First-principles data

According to LDA, the (100) surface of GeSiCSn (space group #25) (d_slab = 16.2 Å) (remark: doubtful) has a work function of 4.92 eV.
At the TASK level, the (101̄0) surface of Y₂RuIn₃ (space group #194) (d_slab = 15.0 Å) shows a work function of 3.00 eV.
At the HSE12s level, a (010) slab of YPtAg (approximately 14 Å thick, indexed in the unit cell of the ordered structure) shows a work function of 2.62 eV.
According to PBEsol, the (100) surface of TiPtSi₂ (space group #31) (d_slab = 4.0 Å) has a work function of 4.65 eV.
According to PBEsol, a (100) slab of Sc₄Ga₂O (approximately 8 Å thick, indexed in the ordered unit cell, with Y on the outermost Sc sites) has a work function of 3.15 eV.
According to PBEsol, the (110) surface of Hf2MoRu (space group P4/mmm) (11.4 Å film) has a work function of 4.33 eV.
According to r2SCAN+SOC, the (100) surface of ScZrTiAl (space group #129) (d_slab = 6.2 Å) has a work function of 3.58 eV.
According to r2SCAN+D3(BJ), the (001) surface of Ba2SnBi2 (space group Immm) (10.2 Å film) has a work function of 1.31 eV.